First-principles data

According to rSCAN, the SrS3(100) surface (Aea2, no. 41) (16.9 Å film) has an electron affinity χ of 3.27 eV. At the r2SCAN+rVV10 level, the point defect V(Ge)⁰ (site 1 of 3) in Ge3Sb2Se2Te4 (Cm, no. 8) (33-atom cell, from the pure elements) shows a formation enthalpy of 0.47 eV. At the optPBE-vdW level, the Hg3STe2(100) surface (Imm2, no. 44) (4.5 Å film) shows a VBM depth below vacuum of 5.47 eV. According to PBEsol+D3, a sheet of InAlS2Se (Cmc21) (2 layers) has a computed minimum vertical band gap of 1.974 eV. At the DFT (PBEsol) level, the point defect Al(Ge) in Ti5Ge3 (P63/mcm, no. 193) (1 in 12) shows a DOS within ~0.4 eV of EF of 0.735 states/eV per atom. At the rVV10 level, a 2D form of RhTeBr (C2/m, no. 12) (3 layers) shows a directional harmonic mean hole mass ⟨1/mh*⟩⁻¹ of 1.241 m0. At the PET-MAD-S 1.6 (machine-learned potential) level, the Pd5Au4Ag2(010) surface (P-1, no. 2) (9.6 Å film) shows a surface formation energy of 1.36 J/m². According to MS-B86bl, the Fe3As(111) surface (Pm-3m, no. 221) (6.2 Å film) has a DOS within ~0.2 eV of EF of 0.656 states/eV per atom, a spin polarization P close to the Fermi level of -5.26 % and a largest atomic spin magnetic moment of 2.638 Bohr magnetons. At the HSE06 hybrid DFT level, ScIn2Ga2N5 (Cm, no. 8) shows a computed band gap of 2.18 eV. According to DFT-LDA, the Ti2VSi2(100) surface (P4/mbm, no. 127) (12.9 Å film) (remark: doubtful: it includes the strain energy of another functional's geometry) has a surface formation energy of 3.04 J/m². At the LAK level, Mg4HgSeTe4 (Imm2, no. 44) (remark: doubtful: it includes the strain energy of another functional's geometry) shows a formation enthalpy of -0.82 eV/atom. At the SevenNet-l3i5+D3(BJ) (machine-learned potential) level, the point defect In(i)⁰ in InAl5P6 (C222, no. 21) (24-atom cell, from the pure elements) shows a formation enthalpy of 3.17 eV. At the DFT (PBEsol) level, a (100) surface slab of ZrPd2Al5 (about 10 Å thick (on the ordered crystal's own axes), with In for the outermost Al) shows an E_vac − EF of 4.27 eV. At the r2SCAN meta-GGA level, ZrRuIrAl (F-43m, no. 216) (remark: doubtful: the gap is so narrow that the bands may be inverted) shows a conduction-band effective mass of 0.11 m0. At the MACE-MPA-0 (machine-learned potential) level, the point defect Bi(P) in Cr6AlP (Pm-3, no. 200) (1 in 4) shows a substitution energy of 3.78 eV. According to HSE12s+SOC, the point defect O(N) in LaIrSiN (P4/nmm, no. 129) (1 in 8) has a DOS within ~0.4 eV of EF of 0.233 states/eV per atom. According to WC, the point defect Pb(Pt) in BaPtN (P42/mmc, no. 131) (1 in 8) has a DOS within ~0.4 eV of EF of 0.406 states/eV per atom. At the HSE06 hybrid DFT level, HfIrCoAl (F-43m, no. 216) shows a DOS within ~0.2 eV of EF of 0.196 states/eV per atom, a spin polarization P close to the Fermi level of 100 % and a largest atomic spin magnetic moment of 1.546 Bohr magnetons. According to r2SCAN+rVV10, the point defect Ge(Tl) in TlCoF6 (R-3, no. 148) (1 in 4) has a total spin magnetic moment of the cell of 15 Bohr magnetons. According to DFT-LDA, Ti3AlC (Pm-3m, no. 221) has a DOS within ~0.4 eV of EF of 0.689 states/eV per atom. At the PET-OMat-S (machine-learned potential) level, the point defect Pb(Ge) in Cu2GeTe3 (Cc, no. 9) (1 in 6) shows a substitution energy of 0.01 eV. At the HISS level, the YTi2Ga2(100) surface (I4/mmm, no. 139) (8.0 Å film) shows a net magnetization of 0.68 μB/atom. According to HISS, Li3Hg2In3Se8 (P-4, no. 81) has a computed band gap of 2.17 eV. At the r2SCAN meta-GGA level, Y substituting for Lu in Ba2LuWO6 (Fm-3m) (1 in 4) shows a substitution energy of 0.10 eV.